Calculated properties

Q: What does r2SCAN+rVV10 give for RbTlB2Br8 [R-3]?
A: The mean Bader charge (Rb) is 0.87 e, the mean Bader charge (Tl) is 0.75 e, the mean Bader charge (B) is 1.53 e and the mean Bader charge (Br) is -0.59 e.

Q: What does r²SCAN give for Cs2In2As2O7 [Imm2, No. 44]?
A: The mean Bader charge (Cs) is 0.89 e, the mean Bader charge (In) is 1.88 e, the mean Bader charge (As) is 1.70 e and the mean Bader charge (O) is -1.28 e.

Q: What does r²SCAN give for TiTaAlC [P63mc]?
A: The mean Bader charge (Ti) is 1.44 e, the mean Bader charge (Ta) is 1.05 e, the mean Bader charge (Al) is -0.48 e and the mean Bader charge (C) is -2.01 e.

Task: estimate the r²SCAN result for Sr2Y2Sn2O [I4/mmm, No. 139].
Answer: mean Bader charge (Sr) 1.37 e, mean Bader charge (Y) 1.66 e, mean Bader charge (Sn) -2.26 e and mean Bader charge (O) -1.54 e

Task: estimate the r2SCAN+rVV10 result for RbNaHgI4 [P21/m, No. 11].
Answer: mean Bader charge (Rb) 0.84 e, mean Bader charge (Na) 0.88 e, mean Bader charge (Hg) 0.41 e and mean Bader charge (I) -0.53 e

Q: What does r²SCAN give for Sc6MnCo5 [Immm, No. 71]?
A: The mean Bader charge (Sc) is 1.41 e, the mean Bader charge (Mn) is -0.87 e and the mean Bader charge (Co) is -1.52 e.

Task: estimate the r²SCAN result for Sr3Ca7 [C2/m, No. 12].
Answer: mean Bader charge (Sr) 0.84 e and mean Bader charge (Ca) -0.36 e

Task: estimate the r²SCAN result for Sc2RuAg2 [I4/mmm].
Answer: mean Bader charge (Sc) 1.53 e, mean Bader charge (Ru) -1.79 e and mean Bader charge (Ag) -0.64 e

Q: What does r²SCAN give for ZrNiB4 [Cmmm, No. 65]?
A: The mean Bader charge (Zr) is 1.86 e, the mean Bader charge (Ni) is 0.23 e and the mean Bader charge (B) is -0.52 e.

Q: What does r²SCAN give for Cs2U3RuO12 [R-3m, No. 166]?
A: The mean Bader charge (Cs) is 0.92 e, the mean Bader charge (U) is 3.01 e, the mean Bader charge (Ru) is 2.01 e and the mean Bader charge (O) is -1.07 e.

Q: What does r²SCAN give for Am2O2At [C2/m]?
A: The mean Bader charge (Am) is 1.72 e, the mean Bader charge (O) is -1.35 e and the mean Bader charge (At) is -0.73 e.

Q: What does r2SCAN+rVV10 give for Ba5Cu2S6 [Pbam, No. 55]?
A: The mean Bader charge (Ba) is 1.45 e, the mean Bader charge (Cu) is 0.35 e and the mean Bader charge (S) is -1.32 e.

Q: What does r²SCAN give for AgCu8Se6 [R-3]?
A: The mean Bader charge (Ag) is 0.44 e, the mean Bader charge (Cu) is 0.36 e and the mean Bader charge (Se) is -0.55 e.

Task: estimate the r2SCAN+U result for Ba3Mn2O6 [I4/mmm].
Answer: mean Bader charge (Ba) 1.53 e, mean Bader charge (Mn) 1.68 e and mean Bader charge (O) -1.33 e

Task: estimate the r2SCAN+rVV10 result for RbEuPSe4 [P21/m].
Answer: mean Bader charge (Rb) 0.83 e, mean Bader charge (Eu) 1.50 e, mean Bader charge (P) 0.53 e and mean Bader charge (Se) -0.71 e

Task: estimate the r²SCAN result for Sc4Pd2PtAu [R-3m, No. 166].
Answer: mean Bader charge (Sc) 1.64 e, mean Bader charge (Pd) -1.40 e, mean Bader charge (Pt) -2.04 e and mean Bader charge (Au) -1.73 e